Sr2MgH6 in P-3m1, +2% uniaxial strain along [11-20]; HSE06; computed minimum direct band gap 4.016 eV; total energy per atom referenced to zero strain 1.215 meV atom⁻¹; uniaxial stress (tension positive) 1.701 GPa